Simulation summary

r2SCAN run on RbCs3F4 [I4/mmm, no. 139] finished: distance to the next valence band = 0.00 eV
r2SCAN run on MgSc3C [Pm-3m, no. 221] finished: wavelength (dip in reflectance) = 480 nm, reflectance (dip in reflectance) = 47 %
r2SCAN run on SnZr5Sb2 [I4/mcm, no. 140] finished: wavelength (dip in reflectance) = 440 nm, reflectance (dip in reflectance) = 40 %
r2SCAN run on Pd6SnB2 [C2/m] finished: nearest neighbours (Pd–B) = 2.10 Å, nearest neighbours (Pd–Sn) = 2.72 Å